First-principles data

r2SCAN run on 4H-silicon carbide, Si-site Zn, 4H structure, hexagonal Si lattice site, charge-neutral, spin moment 2 μB (remark: rough, as its electronic state depends on the k-points) finished: distance from Zn to C (the 4th nearest C) = 2.11 Å, stretching force constant between Zn and C (the 4th nearest C) = 2.2 eV/Å²